{"compound": "Pb2Si2Ge3C", "space_group": "Fmm2", "method": "PBEsol", "volumetric mass density [g/cm³]": 6.504, "nearest-neighbor distance averaged over all atoms [angstrom]": 2.204, "lattice parameter along the a axis [angstrom]": 7.287, "b-axis lattice constant [angstrom]": 8.126, "unit-cell parameter c [angstrom]": 12.08, "Ge–neighbour distance averaged over the 4 closest atoms [angstrom]": 2.595}
{"compound": "Ba2SeS3", "space_group": "P1", "method": "PBE", "volumetric mass density [g/cm³]": 4.021, "nearest-neighbor distance averaged over all atoms [angstrom]": 2.529, "lattice parameter along the a axis [angstrom]": 4.856, "b-axis lattice constant [angstrom]": 5.264, "unit-cell parameter c [angstrom]": 8.450, "average distance from S to the nearest atom [angstrom]": 2.179}
{"compound": "In12P6As3BiSb2", "space_group": "P1, no. 1", "method": "PBEsol", "volumetric mass density [g/cm³]": 5.440, "nearest-neighbor distance averaged over all atoms [angstrom]": 2.596, "lattice parameter along the a axis [angstrom]": 8.647, "b-axis lattice constant [angstrom]": 9.646, "unit-cell parameter c [angstrom]": 9.663, "Sb–neighbour distance averaged over the 4 closest atoms [angstrom]": 2.769}
{"compound": "ordered Cs2Sn0.5Ge0.5I6", "space_group": "R-3m, no. 166", "method": "r2SCAN", "volumetric mass density [g/cm³]": 4.595, "nearest-neighbor distance averaged over all atoms [angstrom]": 3.119, "lattice parameter along the a axis [angstrom]": 8.319, "unit-cell parameter c [angstrom]": 40.63, "average distance from I to the nearest atom [angstrom]": 2.828}
{"compound": "NbTaCN", "space_group": "Cm, no. 8", "method": "PBE", "volumetric mass density [g/cm³]": 11.07, "nearest-neighbor distance averaged over all atoms [angstrom]": 2.243, "lattice parameter along the a axis [angstrom]": 6.007, "b-axis lattice constant [angstrom]": 5.749, "unit-cell parameter c [angstrom]": 5.209, "lattice parameter β (conventional cell) [degrees]": 90.01}
{"compound": "SnPb4S5", "space_group": "C2/m, no. 12", "method": "PBEsol", "volumetric mass density [g/cm³]": 7.279, "nearest-neighbor distance averaged over all atoms [angstrom]": 2.913, "lattice parameter along the a axis [angstrom]": 13.76, "b-axis lattice constant [angstrom]": 4.151, "unit-cell parameter c [angstrom]": 10.16, "lattice parameter β (conventional cell) [degrees]": 119.5}
{"compound": "ordered PbSe0.5S0.5", "space_group": "P4/mmm, no. 123", "method": "PBE", "volumetric mass density [g/cm³]": 7.606, "nearest-neighbor distance averaged over all atoms [angstrom]": 3.061, "Se–neighbour distance averaged over the 6 closest atoms [angstrom]": 3.061, "S–neighbour distance averaged over the 6 closest atoms [angstrom]": 3.061}
{"compound": "MgZn3SSeTe2", "space_group": "Pm", "method": "PBEsol", "volumetric mass density [g/cm³]": 4.832, "nearest-neighbor distance averaged over all atoms [angstrom]": 2.460, "lattice parameter along the a axis [angstrom]": 6.842, "b-axis lattice constant [angstrom]": 4.121, "unit-cell parameter c [angstrom]": 7.149, "lattice parameter β (conventional cell) [degrees]": 90.29}
{"compound": "ordered ZnSi0.25Ge0.75N2", "space_group": "P1, no. 1", "method": "PBEsol", "volumetric mass density [g/cm³]": 5.816, "nearest-neighbor distance averaged over all atoms [angstrom]": 1.865, "lattice parameter along the a axis [angstrom]": 5.147, "b-axis lattice constant [angstrom]": 5.394, "unit-cell parameter c [angstrom]": 6.370, "Ge–neighbour distance averaged over the 4 closest atoms [angstrom]": 1.861}
{"compound": "GaScO3", "space_group": "C2/m, no. 12", "method": "PBE", "volumetric mass density [g/cm³]": 4.433, "nearest-neighbor distance averaged over all atoms [angstrom]": 1.909, "lattice parameter along the a axis [angstrom]": 12.97, "b-axis lattice constant [angstrom]": 3.198, "unit-cell parameter c [angstrom]": 6.013, "lattice parameter β (conventional cell) [degrees]": 102.4}
{"compound": "Ca122", "space_group": "Fmmm, no. 69", "method": "PBE", "remark": "doubtful", "volumetric mass density [g/cm³]": 6.020, "nearest-neighbor distance averaged over all atoms [angstrom]": 2.487, "Ca–neighbour distance averaged over the 22 closest atoms [angstrom]": 3.416}
{"compound": "Mo3VS8", "space_group": "Pm, no. 6", "method": "r2SCAN+D3(BJ)", "volumetric mass density [g/cm³]": 4.639, "nearest-neighbor distance averaged over all atoms [angstrom]": 2.381, "lattice parameter along the a axis [angstrom]": 5.706, "b-axis lattice constant [angstrom]": 3.185, "unit-cell parameter c [angstrom]": 11.78, "lattice parameter β (conventional cell) [degrees]": 95.62}
{"compound": "In4AsPN2", "space_group": "P-42m, no. 111", "method": "PBEsol", "volumetric mass density [g/cm³]": 5.983, "nearest-neighbor distance averaged over all atoms [angstrom]": 2.310, "lattice parameter along the a axis [angstrom]": 5.482, "unit-cell parameter c [angstrom]": 5.478, "P–neighbour distance averaged over the 4 closest atoms [angstrom]": 2.506, "N–neighbour distance averaged over the 4 closest atoms [angstrom]": 2.237}
{"compound": "AgGaTe2", "space_group": "I-42d", "method": "PBEsol", "volumetric mass density [g/cm³]": 6.024, "nearest-neighbor distance averaged over all atoms [angstrom]": 2.663, "lattice parameter along the a axis [angstrom]": 6.270, "unit-cell parameter c [angstrom]": 12.14, "Ga–neighbour distance averaged over the 4 closest atoms [angstrom]": 2.638, "experiment": "density = 6.05 g/cm³ (chalcopyrite, X-ray), a = 6.3 Å (chalcopyrite, 300 K)"}
{"compound": "Al8C3Si2Ge", "space_group": "Cm, no. 8", "method": "PBE", "volumetric mass density [g/cm³]": 2.811, "nearest-neighbor distance averaged over all atoms [angstrom]": 2.160, "lattice parameter along the a axis [angstrom]": 18.99, "b-axis lattice constant [angstrom]": 3.157, "unit-cell parameter c [angstrom]": 7.546, "lattice parameter β (conventional cell) [degrees]": 96.16}
{"compound": "Cd3Zn2MgO6", "space_group": "C2, no. 5", "method": "PBEsol", "volumetric mass density [g/cm³]": 5.855, "nearest-neighbor distance averaged over all atoms [angstrom]": 2.035, "lattice parameter along the a axis [angstrom]": 10.91, "b-axis lattice constant [angstrom]": 4.759, "unit-cell parameter c [angstrom]": 6.839, "lattice parameter β (conventional cell) [degrees]": 110.0}
{"compound": "CaMgF4", "space_group": "P4/mmm", "method": "PBEsol", "volumetric mass density [g/cm³]": 3.332, "nearest-neighbor distance averaged over all atoms [angstrom]": 2.216, "Ca–neighbour distance averaged over the 8 closest atoms [angstrom]": 2.299, "Mg–neighbour distance averaged over the 8 closest atoms [angstrom]": 2.199}
{"compound": "ordered Mg0.25Cd0.25Zn0.5O", "space_group": "Pm, no. 6", "method": "PBE", "volumetric mass density [g/cm³]": 5.131, "nearest-neighbor distance averaged over all atoms [angstrom]": 2.019, "lattice parameter along the a axis [angstrom]": 5.427, "b-axis lattice constant [angstrom]": 3.362, "unit-cell parameter c [angstrom]": 5.880, "lattice parameter β (conventional cell) [degrees]": 90.22}
{"compound": "Bi3V6Sb", "space_group": "R3m, no. 160", "method": "r2SCAN", "volumetric mass density [g/cm³]": 9.370, "nearest-neighbor distance averaged over all atoms [angstrom]": 2.684, "lattice parameter along the a axis [angstrom]": 5.632, "unit-cell parameter c [angstrom]": 20.41, "Sb–neighbour distance averaged over the 6 closest atoms [angstrom]": 2.808, "Bi–neighbour distance averaged over the 6 closest atoms [angstrom]": 2.827}
{"compound": "Al2ZrO5", "space_group": "Cmcm", "method": "r2SCAN", "volumetric mass density [g/cm³]": 4.193, "nearest-neighbor distance averaged over all atoms [angstrom]": 1.883, "lattice parameter along the a axis [angstrom]": 3.632, "b-axis lattice constant [angstrom]": 9.535, "unit-cell parameter c [angstrom]": 10.30, "Zr–neighbour distance averaged over the 6 closest atoms [angstrom]": 2.098}
{"compound": "MgGeTi2O6", "space_group": "R3, no. 146", "method": "PBEsol", "volumetric mass density [g/cm³]": 4.409, "nearest-neighbor distance averaged over all atoms [angstrom]": 1.933, "lattice parameter along the a axis [angstrom]": 5.146, "unit-cell parameter c [angstrom]": 14.22, "Mg–neighbour distance averaged over the 6 closest atoms [angstrom]": 2.116, "Ge–neighbour distance averaged over the 6 closest atoms [angstrom]": 2.257}
{"compound": "TiNi3ZnSiO8", "space_group": "R3m, no. 160", "method": "PBEsol", "volumetric mass density [g/cm³]": 5.400, "nearest-neighbor distance averaged over all atoms [angstrom]": 1.826, "lattice parameter along the a axis [angstrom]": 5.785, "unit-cell parameter c [angstrom]": 14.18, "Ni–neighbour distance averaged over the 6 closest atoms [angstrom]": 2.052, "Zn–neighbour distance averaged over the 6 closest atoms [angstrom]": 2.080}
{"compound": "Ti2NiMnO6", "space_group": "R3, no. 146", "method": "PBEsol", "remark": "not the ground state", "volumetric mass density [g/cm³]": 4.992, "nearest-neighbor distance averaged over all atoms [angstrom]": 1.914, "lattice parameter along the a axis [angstrom]": 5.042, "unit-cell parameter c [angstrom]": 13.84, "Ni–neighbour distance averaged over the 6 closest atoms [angstrom]": 2.053, "Mn–neighbour distance averaged over the 6 closest atoms [angstrom]": 2.115}
{"compound": "Cr3V", "space_group": "Fm-3m, no. 225", "method": "PBEsol", "volumetric mass density [g/cm³]": 7.476, "nearest-neighbor distance averaged over all atoms [angstrom]": 2.462, "lattice parameter along the a axis [angstrom]": 5.686, "V–neighbour distance averaged over the 8 closest atoms [angstrom]": 2.462, "Cr–neighbour distance averaged over the 8 closest atoms [angstrom]": 2.462}